Calculated properties

r²SCAN gives LaGa$_{4}$ (space group I4/mmm) a volume of 20 Å³ per atom. r2SCAN+U gives K3Ti2F9 (space group C2) a volume of 15 Å³ per atom. HSE predicts that TlTaF6 (space group R-3m) has an energy of formation of -3.1 eV per atom. r²SCAN predicts that Y$_{2}$Ir$_{2}$Sn (space group P4/mbm) has a calculated band gap of 0.0 eV. GGA-PBE gives Fe$_{2}$O$_{3}$·2H$_{2}$O (space group C2) a net moment of 0.0 μB per atom. r²SCAN gives K$_{3}$AuH$_{5}$ (space group I4/mcm) a density of 3.24 g/cm³, an energy above competing phases of 58 meV/atom, a cohesive energy of 2.17 eV/atom and a states at Fermi level of 0.17 per eV per atom. GGA-PBE predicts that CeNiBN (space group P4/nmm) has a volume of 12 Å³ per atom. GGA-PBE gives Zr$_{3}$Mn$_{2}$Si$_{3}$ (space group Cmcm) (transition: Néel) an energy of disordered spins above the order of 37 meV per spin, a share of their size that disordered spins keep of 100 % and a change of pressure as the spins disorder of 0.1 GPa. r2SCAN+rVV10 gives NbNiTe$_{2}$ (space group Pmna) a density of 7.42 g/cm³, an energy above competing phases of -35 meV/atom, a cohesive energy of 4.67 eV/atom and a states at Fermi level of 0.49 per eV per atom. HSE predicts that Be$_{2}$NH (space group R$\bar{3}$m) has a calculated band gap of 4.7 eV. HSE predicts that Pb2TiReO6 (space group P-1) has a calculated least direct gap of 1.67 eV and a density of 9.98 g/cm³. GGA-PBE gives Cs4Ba2As2Te (space group I4/mmm) a density of 3.92 g/cm³, an energy above competing phases of 18 meV/atom and a cohesive energy of 2.51 eV/atom.